First-principles data

r2SCAN gives vacancy-compensated Ba-doped Hf₀.₅Zr₀.₅O₂ in the antipolar Pbca structure, 3.12% Ba on cation sites, 1.56% V_O on O sites (epitaxially strained to the (111) plane of the polar phase at 0% biaxial strain, in its own lowest-energy orientation, single Zr₁₆Hf₁₅BaO₆₃ SQS) (remark: not checked against measurements) a shortest lattice parameter of the pseudocubic cell of 5.046 Å, an intermediate pseudocubic lattice parameter of 5.115 Å and a largest of the three pseudocubic cell lengths of 5.280 Å.